At the AM05 level, B20 MnSi (+3% uniaxial deformation along [110], cell otherwise fixed) shows a calculated band gap of 0.00 eV. In experiments on unstrained MnSi (P213), the band gap is 0 eV (a metal, no gap).
According to DFT (PBE), a 2D sheet of MoReTe₄ has a D(E) averaged from about 0.2 eV below to about 0.2 eV above E_F of 0.371 states/eV per atom.
At the DFT (r2SCAN) level, Ge5Si3 (space group P3m1) shows an E_form of 0.02 eV per atom.
According to DFT (PBEsol), Ba₃Pb₃P₄S₁₆ (space group C2/m) has an E_form of -0.83 eV per atom.